compound	symmetry	case	method	DOS near EF (about ±0.2 eV) [states/eV per atom]
HfTiN2	P-3m1	(10-10) surface, 6.2 Å film	DFT (LDA)	0.488